DFT results

Within r2SCAN+rVV10, a surface Ru atom (bonded to 6 Al and 4 Ru, and to 3 C and Ru of the adsorbate; 0.4 Å above the adsorbate-free surface's top heavy atom) beside intact adsorbed Ru(EtCp)2 on clean (110) surface of RuAl (adsorbed at an areal density of 1.00/nm²) (remark: partly dissociated, with a bond stretched by over 18%; at best metastable, as a reacted form is lower) is found to have a shortest Ru–Al bond length of 2.60 Å, a largest bond length d(Ru–Al) of 2.87 Å, a length of the shortest ruthenium–ruthenium bond of 2.95 Å, a max. Ru-Ru bond distance of 3.27 Å, a shortest Ru–C bond length to the adsorbate of 2.14 Å and a longest surface–adsorbate Ru–C bond of 2.35 Å.